First-principles data

With r²SCAN+rVV10, we obtain for a Rb$_2$AgVSe$_4$(011) slab (space group Fddd) (remark: perhaps lowered by a distortion) a surface energy of 0.06 J/m².
With r²SCAN+rVV10, we obtain for Mg2IrGa (space group P63/mmc) a volume of 17.2 Å³ per atom.